## dimerized Si(100) (2×1) with a monolayer of H, one on each dimer atom, N atom (in a molecule with no bond to the surface; bonded to 2 C and Ta; N-C 1.44 to 1.45 Å, N-Ta 2.04 Å; one of 4 alike) of intact adsorbed Ta(NMe2)5, 0.85 nm⁻² coverage
r²SCAN+rVV10 results
vertical position with respect to the top non-H surface atom prior to adsorption: 4.2 Å

## the aqueous cleavage of the Si-O bond of Si(CH3)(OH)2-OSi(OH)3 (a cluster model of a low-k organosilicate) by HF2⁻, 3 further explicit waters, etchant at 1 mol/L, associative path
ωB97M-V/C-PCM//B3LYP-D4 results
remark: this method missed its lab check
lg(k/s⁻¹) per bond from Eyring theory at 25 °C and c(etchant) = 1 mol/L: 3.7

## amorphous In-Zn oxide (In:Zn = 2:1), In atom (neighbours O at 2.10, 2.13, 2.16, 2.16, 2.22 and 2.54 Å; nearest metal In at 3.13 Å; 2.95 Å from the defect) at interstitial H (charge +1; as a hydroxyl; nearest metals In at 2.6 Å, Zn at 2.6 Å, In at 2.7 Å, In at 2.7 Å and In at 3.0 Å)
DFT (r2SCAN) results
remark: not checked against measurements; a learned potential made the glass; includes a lasting rearrangement of the glass; without the cell's charged background, about 0.2 eV higher per unit of positive charge; with the core hole its sign may differ
initial-state indium 1s core-electron binding energy minus its mean value in the film without defects: 0.00 eV
In 1s binding energy shift in the initial-state approximation, relative to the same atom without the defect: 0.24 eV

## chlorine adatom on zirconium (0001)
transition-state theory on PBEsol results
remark: the same calculation in r2SCAN+rVV10 missed its lab check on barriers; only a scale, as the barrier is under 3 kT
hopping rate per path in the easiest direction at 400 °C: 2.7e+11 s⁻¹

## InGaZnO4 (amorphous, surface OH: 6.9 nm⁻²), band of the rock of CH3 bonded to C (mixed with the rock of CH2 bonded to C and N; the higher in wavenumber of 2 such; one mode per cell) at the reacting site before the step O-H* + O-SiH2(NEt2)* → (O)2SiH2* + HNEt2 (earlier: SiH2(NEt2)2 binds at O-H and loses NEt2 as HNEt2), 1.2 nm² surface cell
r²SCAN+rVV10 results
remark: one small patch, and a learned potential made the glass
assigned motion's contribution to the vibrational band: 46 %

## Si-site Ti near the boundary between SiO2 and polar-face 4H-SiC, within the 4H-SiC layer, 1.3 Å from its C-polar (000-1) face adjoining SiO2 at interface 2, site bonded to 4 C
TASK results
remark: one site in one model; includes a wider rearrangement of the stack; its depth differs with its charge
effective correlation energy U_eff at charge state -1: -1.28 eV

## *CHCNH → *CCNH + *H over Pt(111)
rev-vdW-DF2 results
remark: this method missed its lab check
Ea from the adsorbed reactant: 0.84 eV

## hydroxylated m-HfO2(001) slab with 7.6 bridge-bonded OH per nm² of surface, O atom (bonded to C; accepting an H bond from O) of intact adsorbed CO2, 0.95 nm⁻² coverage
r²SCAN+rVV10 results
remark: a bond of the surface opens
r(O-C): 1.21 Å
accepted H-bond length (H···acceptor, O donor): 2.04 Å
vertical position with respect to the top non-H surface atom prior to adsorption: 2.0 Å

## ordered Mg0.75Cd0.25Te (space group No. 215), lithium replacing cadmium, ordered structure, atoms exchanged with the bulk elements
r²SCAN+rVV10 with HSE06 band edges results
remark: not checked against measurements
formation energy ΔEf with the Fermi level at the center of the bandgap: -0.51 eV
energetically most favorable charge state, Fermi level halfway between VBM and CBM: -1 e

## hexagonal boron nitride, complex formed by interstitial hydrogen and carbon replacing boron, at the measured lattice, charge +1, spin 1/2, about C3v symmetry, nucleus: C with 1 H at 1.20 Å and 3 N at 1.43 Å, part of the defect, 1.2 Å from the atom with the most spin
hybrid DFT (HSE06) results
remark: this charge is never the stable one
A(¹³C) principal value (smallest in magnitude): -20.0 MHz
intermediate-magnitude principal value of the ¹³C hyperfine tensor: -20.0 MHz
principal ¹³C hyperfine coupling constant of largest magnitude: 25.2 MHz
core polarisation term of the ¹³C isotropic HFCC: -12.9 MHz

## 4H-silicon carbide, complex formed by interstitial fluorine and boron replacing silicon, 4H polytype, charge -1, spin 1/2, on the quasi-cubic site of Si, about C1 symmetry, nucleus: Si with 4 C at 1.80 to 1.91 Å, 1.8 Å from the atom with the most spin
DD-PBE0 on HSE06 geometries results
remark: this charge is never the stable one
integrated spin magnetization in the atom's Voronoi volume: 0.048 electrons

## ScBr3* decomposition to ScBr2* + Br* over Al/Sc-terminated Al3Sc(111) with 10.3 atoms/nm² of predeposited scandium, supercell area of 1.16 nm²
r²SCAN+rVV10//rev-vdW-DF2 results
remark: the same calculation in rev-vdW-DF2 missed its lab check on clean surfaces' barriers
apparent activation barrier, referenced to the gas-phase reactant: -4.22 eV
transition-state destabilisation relative to the clean surface, both energies referenced to the gas (positive = less stable): -1.73 eV

## manganese-doped GaAs (F-43m) with a dopant concentration of 6.9×10²⁰ atoms/cm³ (3.12% of the gallium replaced), neutral dopants in a periodic supercell, lattice constants fixed at the undoped r2SCAN values, -43m site symmetry, without SOC
TASK on r²SCAN geometries results
remark: not checked against measurements
doping-induced valence band edge shift (aligned at the host cores): 0.087 eV
retained spectral weight at the valence band maximum (VBM): 85 %
projection of the VBM state onto Mn: 6.3 %
valence band edge spin splitting (minority minus majority): -0.285 eV
doping-induced conduction band edge shift (aligned at the host cores): 0.060 eV
spectral weight retained by the conduction band edge: 90 %

## RuSi (ruthenium monosilicide) (space group No. 221), Co impurity, Δμi ≤ 0 and vacancy E_f ≥ 0 as the only bounds on the rich limits, no limits from other compounds
PBEsol on r²SCAN geometries results
remark: not checked against measurements; a structure wasn't relaxed in its final electronic state
activation energy for interstitial diffusion at equilibrium under Ru-rich conditions, referenced to the most stable site: 5.49 eV
activation energy for interstitial diffusion at equilibrium under Si-rich conditions, referenced to the most stable site: 6.41 eV

## β-Si3N4 (10-10) with surface densities of 4.5 nm⁻² for NH2 and 4.5 nm⁻² for NH, O atom (in O2; bonded to O; accepting an H bond from N) of reacted O3 (split into H2NO (with NH2 from the slab, with no bond to the surface) and O2 (on Si)), 0.76 nm⁻² coverage
r²SCAN+rVV10 results
remark: other products may be lower
O-O bond distance: 1.41 Å
accepted H-bond length (H···acceptor, N donor): 2.20 Å
vertical position with respect to the top non-H surface atom prior to adsorption: 0.4 Å

## amorphous indium-gallium oxide (2:1 In:Ga), In atom (bonded to 5 O; 3.61 Å from the defect) at an O vacancy (charge +2; the missing O was bonded to 2 In and 1 Ga; nearest metals Ga at 2.0 Å, In at 2.0 Å, In at 2.5 Å, In at 3.4 Å and In at 3.4 Å)
DFT (r2SCAN) results
remark: not checked against measurements; a learned potential made the glass; without the cell's charged background, about 0.2 eV higher per unit of positive charge; with the core hole its sign may differ
initial-state indium 1s core-electron binding energy minus its mean value in the film without defects: 0.03 eV
In 1s binding energy shift in the initial-state approximation, relative to the same atom without the defect: 0.02 eV

## Cd-doped wurtzite ZnS with Cd on 41.7% of cation sites, zero stress, one Zn28Cd20S48 SQS supercell, coherent switching path through the planar layered-hexagonal structure
r²SCAN+rVV10 results
remark: this method missed its lab check; real films switch at far lower fields
intrinsic Ec from the steepest slope of the path (forward): 32.6 MV/cm
theoretical intrinsic coercivity from the steepest slope of the polarization-reversal path, backward: 33.0 MV/cm

## MgO (magnesia) (space group No. 225), complex formed by scandium replacing magnesium and boron replacing magnesium, most stable geometry for each charge state
DFT (r2SCAN) results
remark: not checked against measurements
lowest principal elastic dipole moment at charge 0 (positive sign: defect expands the lattice): 0.9 eV
P2 (q = 0), elastic dipole tensor eigenvalue with P1 ≤ P2 ≤ P3 (positive for expansion): 11.8 eV
largest principal value of the elastic dipole tensor in charge state 0 (positive for lattice expansion): 20.5 eV

## aqueous conversion of [Ti(C2O4)(H2O)4]⁺ (octahedral, doublet, ligand bound by 2 carboxyl O) to [Ti(C2O4)(H2O)5]⁺ (pentagonal bipyramidal, doublet, ligand bound by 2 carboxyl O), balanced by liquid water; ligand, in any protonation state: oxalate
LC-ωPBE-D3(BJ)/SMD//B3LYP-D4 with no outer waters results
remark: not checked against measurements
standard Gibbs energy change (ΔG°, 25 °C): 16.9 kJ/mol

## reaction Ni(acac)2* + H* → Ni(acac)* + Hacac* on Al-terminated Ni2Al3(10-11), Hacac: acetylacetone (enol), acac: acetylacetonate
r²SCAN+rVV10//rev-vdW-DF2 results
remark: this method puts whole depositions too far uphill
reaction energy relative to isolated adsorbed species, without coadsorbate interactions: -0.59 eV

## a-InGaZnO (In:Ga:Zn = 2:1:3), O atom (bonded to 1 Ga and 3 Zn at 1.87 to 2.20 Å), pristine, quenched model 4
LAK on r²SCAN geometries results
remark: such values missed their lab check; a learned potential made the glass
nuclear quadrupole coupling constant C_Q of ¹⁷O: -2.48 MHz

## gaseous WO2(OH)2, name: dihydroxodioxotungsten
G0W0@ωB97X-D3(BJ)//ωB97X-D3(BJ) results
remark: not checked against measurements
binding energy of occupied level 7 counted down from the HOMO, degenerate levels counted once: 14.8 eV
binding energy of occupied level 8 counted down from the HOMO, degenerate levels counted once: 14.8 eV
binding energy of occupied level 9 counted down from the HOMO, degenerate levels counted once: 18.5 eV
binding energy of occupied level 10 counted down from the HOMO, degenerate levels counted once: 28.5 eV
binding energy of occupied level 11 counted down from the HOMO, degenerate levels counted once: 31.9 eV

## CHC(C)O on Ir(100)
rev-vdW-DF2 results
d_min(C–Ir), adsorbate C to surface Ir: 1.92 Å
maximum C–C bond distance in the adsorbate: 1.51 Å
intramolecular C–H bond length of the adsorbed species: 1.10 Å
intramolecular C–O bond length of the adsorbed species: 1.21 Å

## initially bare Mo(110), then modified (added F: 4.8 per nm²), recoil ejection of F from the surface, kick along the outward normal to the F atom, which has 3 F-Mo bonds to the surface and is outermost, 0.84 nm² cell at 0 K
r²SCAN molecular dynamics results
remark: this method missed its lab check on differences between elements' cohesive energies; the fragment may still share charge with the slab where its flight was stopped; from the kinematics of one elastic head-on hit from behind, so not a sputtering threshold
minimum incident He ion energy to reach the recoil threshold: 9.47 eV
minimum incident Ne ion energy to reach the recoil threshold: 5.45 eV
minimum incident Ar ion energy to reach the recoil threshold: 6.23 eV
minimum incident Kr ion energy to reach the recoil threshold: 9.04 eV
minimum incident Xe ion energy to reach the recoil threshold: 12.3 eV
minimum incident electron energy to transfer the threshold recoil energy: 45.2 keV